triclinic In$_{2}$SnSi$_{3}$O$_{11}$ in P1 by SevenNet-l3i5+D3(BJ) (machine-learned potential) → lowest optical phonon at the zone centre (negative if imaginary) 74.28 cm⁻¹
cubic MgYAuGa in F$\bar{4}$3m by PBEsol → elastic constant C44 40.46 GPa, Drude plasma energy (mean over directions) 5.787 eV, resistivity times mean free path, ρλ (mean over directions) 13.64 10⁻¹⁶ Ω m², Poisson's ratio (Hill average) 0.339, longitudinal speed of sound in a polycrystal 3.888 km/s, transverse speed of sound in a polycrystal 1.917 km/s
hexagonal Cs$_{3}$AgTe in P6$_{3}$/m by HSE06 (remark: doubtful) → density of states within about 0.2 eV of the Fermi level 0.295 states/eV per atom
Cu3Al in P4/mmm by r²SCAN → phonon-limited resistivity at 300 K 4.0 μΩ cm
LaYTl2TeS3 in Pm by PBEsol → volume 28.9 Å³ per atom
Pt in Cmcm by RPA@r2SCAN (remark: doubtful: it includes the strain energy of another functional's geometry) → energy relative to the fcc structure 72.30 meV/atom
cubic Mg$_{3}$HgSe$_{4}$ in P$\bar{4}$3m, +2.4% biaxial strain in the (111) plane, other dimensions held by r²SCAN → theoretical band gap 1.60 eV
tetragonal K$_{2}$AgOI in P4/mmm by PBEsol → bulk modulus 30 GPa